DFT results

According to PBE+D3, the (110) face of CsCl-type LiAg (4.4 Å thick layer) has a work function of 3.43 eV.
According to DFT (r2SCAN), ordered ScAl$_{1.5}$Ga$_{0.5}$ (R-3m, #166) has a density of states within about 0.4 eV of the Fermi energy of 0.481 states/eV per atom and an enthalpy of mixing ΔH$_{mix}$ from the Fd-3m end members ScAl$_2$ and ScGa$_2$ of -17.38 meV per atom.